r2SCAN+rVV10 gives the reaction triazole → C2H2N3* + H* (by N-H scission; triazole = 1,2,4-triazole) on amorphous Al₂O₃ with 7.2 OH per 100 Å² of surface (surface cell area 1.11 nm²) (remark: this method missed its lab check on barriers; one patch of a glass that a learned potential made; other bonds change too; the slab has a lower form) a transition-state energy referenced to the reactants at infinite separation of -0.75 eV.
rev-vdW-DF2//r2SCAN+rVV10 gives the reaction O-[C4H12NSi]* + Ta(NMe2)5 → O-Ta(NMe2)4* + [C4H12NSi]NMe2 (Ta(NMe2)5 = pentakis(dimethylamido)tantalum) at a full inhibitor layer of bis(dimethylamino)dimethylsilane (bound by SiMe2(NMe2)2 + H* → SiC4H12N* + C2H7N; 2.1 per nm²) on amorphous SiO₂ with 4.1 OH per 100 Å² of surface (surface cell area 1.45 nm²) (remark: not checked against measurements; a higher saddle may lie on the way; an unconfirmed saddle; one patch of a glass that a learned potential made; the slab has a lower form) a transition-state energy referenced to the reactants at infinite separation of 2.62 eV and a reaction barrier from the adsorbed state of 3.38 eV.
r2SCAN+rVV10 predicts that the reaction [C4H7O]* + Hf(OtBu)4 → OtBu* + [C4H7O]Hf(OtBu)3* (Hf(OtBu)4 = tetrakis(tert-butoxo)hafnium) at a full inhibitor layer of butanal (bound by butanal → C4H7O* + ½ H2; 3.8 per nm²) on bare ruthenium(0001) (surface cell area 1.57 nm²) (remark: not checked against measurements; from a constrained structure, not a true saddle) has a transition-state energy referenced to the reactants at infinite separation of 2.59 eV and a reaction barrier from the adsorbed state of 3.70 eV.
rev-vdW-DF2//r2SCAN+rVV10 gives the reaction MoF6 → MoF5* + F* at a full inhibitor layer of acetylacetone (enol) (bound by Hacac → C5H7O2* + ½ H2; 2.7 per nm²) on bare tungsten(110) (surface cell area 1.48 nm²) (remark: not checked against measurements; the inhibitors move aside, over an unknown barrier; the top may be a constrained point on the way into the layer) a transition-state energy referenced to the reactants at infinite separation of -0.26 eV and a ΔETS, inhibited minus uninhibited surface, each at its best site of 2.35 eV.
HSE06-D3(BJ)//r2SCAN+rVV10 gives the reaction N-H* + Hf(NEtMe)4 → N-Hf(NEtMe)3* + HNEtMe (Hf(NEtMe)4 = tetrakis(ethylmethylamido)hafnium) at a full inhibitor layer of acetylacetone (enol) (bound by Hacac + NH2* → C5H7O2* + NH3; 3.4 per nm²), less one molecule per cell, on amorphous Si3N4 with 4.3 NH2 and 4.3 NH per nm² (1.16 nm² cell) (remark: not checked against measurements; from a constrained structure, not a true saddle; its edge-sharing tetrahedra may be unusually reactive; one patch of a glass that a learned potential made; the slab has a lower form) a transition-state energy referenced to the reactants at infinite separation of 1.67 eV and a ΔETS, inhibited minus uninhibited surface, each at its best site of 2.57 eV.
r2SCAN+rVV10 gives the reaction [C6H17N2Si]* + Mo(CO)6 → [C6H17N2Si]Mo(CO)5* + CO at a full inhibitor layer of bis(dimethylamino)dimethylsilane (bound by SiMe2(NMe2)2 → SiC6H17N2* + ½ H2; 2.0 per nm²) on bare Mo(110) (1.54 nm² cell) (remark: not checked against measurements; an unconfirmed saddle; other bonds change too) a transition-state energy referenced to the reactants at infinite separation of 1.56 eV and a reaction barrier from the adsorbed state of 2.08 eV.
optB88-vdW//r2SCAN+rVV10 gives the reaction MoCp2H2 → MoH2(C5H5)* + C5H5* (MoCp2H2 = bis(cyclopentadienyl)dihydridomolybdenum) at a full inhibitor layer of acetylacetone (enol) (bound by Hacac → C5H7O2* + ½ H2; 3.4 per nm²) on bare TiN(100) (1.78 nm² cell) (remark: not checked against measurements; a structure isn't fully relaxed; from a constrained structure, not a true saddle) a transition-state energy referenced to the reactants at infinite separation of 4.65 eV, a reaction barrier from the adsorbed state of 5.36 eV and a ΔETS, inhibited minus uninhibited surface, each at its best site of 6.60 eV.
rev-vdW-DF2//r2SCAN+rVV10 predicts that the reaction Hf(MeCp)2Me(OMe) → Hf(MeCp)2(OMe)* + Me* (Hf(MeCp)2Me(OMe) = methoxo(methyl)bis(methylcyclopentadienyl)hafnium) at a full inhibitor layer of 3-hexyne (bound by hexyne → C6H9* + ½ H2; 2.7 per nm²) on bare copper(111) (surface cell area 1.48 nm²) (remark: not checked against measurements; an unconfirmed saddle; the inhibitors move aside, over an unknown barrier) has a transition-state energy referenced to the reactants at infinite separation of 2.19 eV, a reaction barrier from the adsorbed state of 2.81 eV and a ΔETS, inhibited minus uninhibited surface, each at its best site of 2.48 eV.